First-principles data

formula	space group	system	method	remark	ionization potential [eV]
LaAuZnAs2	#156	(11-20) facet, 4.3 Å thick film	r2SCAN meta-GGA	-	4.18
RbSrSb	#129	(100) facet, 8.4 Å thick film	r2SCAN meta-GGA	-	3.32
KAgF6	#166	(11-20) facet, 7.7 Å thick film	HSE06 hybrid DFT	-	11.50
Lu2O3	#167	(0001) facet, 7.4 Å thick film	r2SCAN meta-GGA	-	3.85
Sn2GeSi	#11	(001) facet, H-terminated 7.0 Å slab	r2SCAN meta-GGA	-	4.78
GdO2	#12	(010) facet, 5.8 Å thick film	r2SCAN meta-GGA	-	3.91
AsP	-	two-dimensional structure	HSE06 hybrid DFT	-	6.29
GaAl4N5	#82	(100) facet, 10.4 Å thick film	HSE06 hybrid DFT	-	6.48
Na3AuO2	#136	(100) facet, 4.8 Å thick film	DFT (PBEsol)	-	3.21
InTe	-	two-dimensional structure	HSE06 hybrid DFT	-	5.76
Li3Ba2NbN4	#15	(001) facet, 4.8 Å thick film	HISS+SOC	-	3.03
BaSiSe3	#12	(001) facet, 21.3 Å thick film	HSEsol	-	5.53
HfSSe	#12	two-dimensional structure, number of layers: 1	r2SCAN+D3(BJ)	-	6.12
CoPTe	#198	(001) facet, 5.8 Å thick film	DFT (PBEsol)	-	4.67
SrHSBr	P63mc	(11-20) surface, 4.7 Å film	DFT (PBEsol)	-	6.32
Cs2PdS2	Cmc21	(110) surface, 10.6 Å film	HSE06 hybrid DFT	-	2.33
Pb3SnS4	#12	(010) facet, 8.3 Å thick film	r2SCAN+SOC	-	4.71
MgCd4O5	-	film, in (001) orientation,, roughly 9 Å in thickness, outermost Cd sites occupied by Ca	HSE12s	-	4.95
VOF3	-	two-dimensional structure	BEEF-vdW	-	10.21
AlBP2	Pmn21	(100) surface, 12.1 Å film	HSE06 hybrid DFT	-	5.68
Cs2PaF7	#15	(001) facet, 7.0 Å thick film	HSE06 hybrid DFT	-	9.07
ScGa2N3	#36	(010) facet, 8.6 Å thick film	r2SCAN+D3(BJ)-ATM+SOC	-	5.60
Si2Te	-	two-dimensional structure	MS2	-	4.26
Sb2STe2	#6	two-dimensional structure, 2-layer-thick film	rVV10	doubtful	5.47